DFT results

SiO2 on Si(001) (model 2), Si dangling bond (backed by three Si, a centre of the Pb family) near the interface, 1.1 Å into the Si from interface 1, total charge 0, reaction: Si• + H2 → Si-H + H; LC-ωPBE + transition-state theory with a kT/h prefactor (remark: one path at one site in one model; the released atom ends up bonded, not free; the same calculation in HSE06 missed its lab check); log10(k_forward [s⁻¹]), ZPE included, at 125 °C -1.1; log10(k_forward [s⁻¹]), ZPE included, at 400 °C 4.9
Si2N2O on (001) silicon, Si dangling bond (backed by three Si, a centre of the Pb family) near the interface, 0.8 Å into the Si from interface 1, total charge 0, reaction: Si• + H2 → Si-H + H; LC-ωPBE + transition-state theory with a kT/h prefactor (remark: one path at one site in one model; the released atom ends up bonded, not free; an end point may not be fully relaxed; the same calculation in HSE06 missed its lab check); log10(k_forward [s⁻¹]), ZPE included, at 125 °C 3.7; log10(k_forward [s⁻¹]), ZPE included, at 400 °C 7.7
trivalent germanium center back-bonded to three silicon atoms near the SiO2/Si0.75Ge0.25(001) interface (relaxed Si0.75Ge0.25), 0.5 Å into the Si0.75Ge0.25 from interface 2, total charge 0, reaction: Ge• + H2 → Ge-H + H; HSE06 + transition-state theory with a kT/h prefactor (remark: one path at one site in one model; the released atom ends up bonded, not free; the reactants have a lower arrangement; this method missed its lab check); log10(k_forward [s⁻¹]), ZPE included, at 125 °C 10.4; log10(k_forward [s⁻¹]), ZPE included, at 400 °C 11.7
dangling bond on an N atom bonded to two Si and one Ga, near Si3N4/polar-Al0.25Ga0.75N interfaces, 1.4 Å into the amorphous Si3N4 from interface 1, the metal face, (0001), of Al0.25Ga0.75N against Si3N4, total charge 0, reaction: N• + H2 → N-H + H; RPBE + transition-state theory with a kT/h prefactor (remark: one path at one site in one model; not checked against measurements); log10(k_forward [s⁻¹]), ZPE included, at 125 °C 6.6; log10(k_forward [s⁻¹]), ZPE included, at 400 °C 9.4; log10 of the ZPE-corrected reverse rate constant in s⁻¹ at 125 °C 10.3; log10 of the ZPE-corrected reverse rate constant in s⁻¹ at 400 °C 11.6
near-interfacial V_O in model 2 of an amorphous SiO2/InGaZnO4 bilayer, both layers amorphous, 1.8 Å into the amorphous SiO2 from interface 2, total charge +2, reaction: H in the O vacancy + H on a nearby anion → the vacancy + H2; HISS + transition-state theory with a kT/h prefactor (remark: one path at one site in one model; not checked against measurements); log10(k_forward [s⁻¹]), ZPE included, at 125 °C -7.7; log10(k_forward [s⁻¹]), ZPE included, at 400 °C 1.0; log10 of the ZPE-corrected reverse rate constant in s⁻¹ at 125 °C -2.0; log10 of the ZPE-corrected reverse rate constant in s⁻¹ at 400 °C 4.3
silicon dangling bond with two Si neighbors and one O neighbor, near the interface of a HfO2/SiO2 bilayer on Si(001), 0.6 Å into the Si from interface 1, the upper (001) face of Si against SiO2, total charge 0, reaction: Si• + HCl → Si-Cl + H; RPBE + transition-state theory with a kT/h prefactor (remark: one path at one site in one model; the released atom ends up bonded, not free; not checked against measurements); log10(k_forward [s⁻¹]), ZPE included, at 125 °C 9.5; log10(k_forward [s⁻¹]), ZPE included, at 400 °C 11.1
Si4O5N2/Si(001) interface with a nearby oxygen vacancy, 0.3 Å into the amorphous Si4O5N2 from interface 1, total charge 0, reaction: Si-Si + HCl → Si-Cl + H-Si; HISS + transition-state theory with a kT/h prefactor (remark: one path at one site in one model; not checked against measurements); log10(k_forward [s⁻¹]), ZPE included, at 125 °C -9.5; log10(k_forward [s⁻¹]), ZPE included, at 400 °C -0.1; log10 of the ZPE-corrected reverse rate constant in s⁻¹ at 125 °C -10.3; log10 of the ZPE-corrected reverse rate constant in s⁻¹ at 400 °C -0.6
C dangling bond (backed by three Si, a C adatom over a second-layer C) near the interface of nitrided SiO2 on the polar faces of 4H-SiC, 0.5 Å into the amorphous SiO2 from interface 1, the Si face, (0001), of 4H-SiC against nitrided SiO2, total charge 0, reaction: C• + H2 → C-H + H; RPBE + transition-state theory with a kT/h prefactor (remark: one path at one site in one model; the same calculation in HSE06 missed its lab check); log10(k_forward [s⁻¹]), ZPE included, at 125 °C 9.3; log10(k_forward [s⁻¹]), ZPE included, at 400 °C 11.0; log10 of the ZPE-corrected reverse rate constant in s⁻¹ at 125 °C 10.2; log10 of the ZPE-corrected reverse rate constant in s⁻¹ at 400 °C 11.6